Calculated properties

- Na<sub>3</sub>AsSe<sub>3</sub> [R3c], Ge dopant on an As site, 1 in 4: PBE0 (remark: doubtful) theoretical widest DOS gap near the Fermi level E<sub>F</sub> 1.935 eV
- In<sub>4</sub>GaAl<sub>3</sub>N<sub>8</sub> [Pm], neutral missing In atom (site 3 of 4), 32-atom cell: GGA-PBEsol theoretical widest DOS gap near the Fermi level E<sub>F</sub> 0.254 eV, theoretical energy gap between occupied and unoccupied states 0.063 eV
- Fr<sub>2</sub>LaAgBr<sub>6</sub> [Fm-3m], neutral native La interstitial, 40-atom cell: r²SCAN theoretical widest DOS gap near the Fermi level E<sub>F</sub> 2.555 eV, theoretical energy gap between occupied and unoccupied states 0.505 eV
- Hf<sub>2</sub>ZrSnSe<sub>8</sub> [P3m1], Bi dopant on a Sn site, 1 in 4: HISS theoretical widest DOS gap near the Fermi level E<sub>F</sub> 0.286 eV, theoretical energy gap between occupied and unoccupied states 0.000 eV